{"compound": "O vacancy in the near-interface region of SiO₂ on strained Si₀.₅Ge₀.₅(001) (matched to Si)", "system": "0.1 Å into the amorphous SiO2 from interface 1, total charge +1, reaction: among the atoms of Si-H-Si, a step that breaks Si-H and forms Si-Si and O-H", "method": "r2SCAN", "remark": "one path at one site in one model; not checked against measurements", "reaction energy (final less initial state) [eV]": 0.86}
{"compound": "threefold-coordinated Ge with a dangling bond, bonded to two Ge and one Si, near the interface of SiO₂ on strain-relaxed Si₀.₂₅Ge₀.₇₅(001)", "system": "0.5 Å into the Si0.25Ge0.75 from interface 2, total charge 0, reaction: Ge• + HCl → Ge-Cl + H", "method": "LC-ωPBE", "remark": "one path at one site in one model; the released atom ends up bonded, not free; an end point may not be fully relaxed; the path dips below its start; the reactants have a lower arrangement; not checked against measurements", "reaction energy (final less initial state) [eV]": -0.91}
{"compound": "silicon dangling bond with three carbon back bonds near the interface between SiO₂ and the polar surfaces of 4H-SiC", "system": "0.8 Å into the 4H-SiC from interface 1, the Si face, (0001), of 4H-SiC against SiO2, total charge 0, reaction: among the atoms of Si-H + H2S, a step that breaks Si-H and S-H and forms Si-H, Si-S and O-H", "method": "HISS", "remark": "one path at one site in one model; not checked against measurements", "reaction energy (final less initial state) [eV]": 1.04}
{"compound": "O vacancy near an interface of the HfO₂/SiO₂/Si(110) stack", "system": "0.5 Å into the amorphous SiO2 from interface 1, the upper (110) face of Si against SiO2, total charge +1, reaction: among the atoms of Si-H-Si, a step that breaks Si-H and forms Si-Si and O-H", "method": "r2SCAN", "remark": "one path at one site in one model; the products have a lower arrangement; not checked against measurements", "reaction energy (final less initial state) [eV]": 0.43}
{"compound": "an O vacancy near the interface of monoclinic HfO2(001) on amorphous SiO2", "system": "0.8 Å into the monoclinic HfO2 from interface 2, total charge 0, reaction: among the atoms of the O vacancy + H2, a step that forms Hf-H", "method": "r²SCAN+rVV10", "remark": "one path at one site in one model; the start was held apart, and is no minimum; not checked against measurements", "reaction energy (final less initial state) [eV]": -1.66}
{"compound": "SiO₂ on biaxially strained Si₀.₇₅Ge₀.₂₅(001) (in-plane lattice constant of Si)", "system": "Si dangling bond (backed by two Si and one Ge, a model of the Pb1 centre) near the interface, 1.0 Å into the Si0.75Ge0.25 from interface 1, total charge 0, reaction: Si-F + H2O → Si-OH + HF", "method": "r2SCAN", "remark": "one path at one site in one model; not checked against measurements", "reaction energy (final less initial state) [eV]": 0.39}
{"compound": "an O vacancy near the interface of amorphous Al2O3 on amorphous SiO2", "system": "5.2 Å into the amorphous Al2O3 from interface 1, total charge 0, reaction: among the atoms of the O vacancy + H2, a step that breaks Al-O, Al-H, Al-H, Al-O, Al-H and Al-O and forms Al-O, Al-O, Al-O and Al-H", "method": "RPBE", "remark": "one path at one site in one model; the products have a lower arrangement; the end differs between HSE06 and r2SCAN; not checked against measurements", "reaction energy (final less initial state) [eV]": 0.78}
{"compound": "a regular As-As bond near the interface of Al2O3 on As-terminated GaAs(001)", "system": "1.5 Å into the GaAs from interface 2, the lower As-terminated (001) face of GaAs against Al2O3, total charge 0, reaction: As-As + H2O → As-OH + H-As", "method": "r²SCAN+rVV10", "remark": "one path at one site in one model; may include a change elsewhere in the stack; not checked against measurements", "reaction energy (final less initial state) [eV]": 1.14}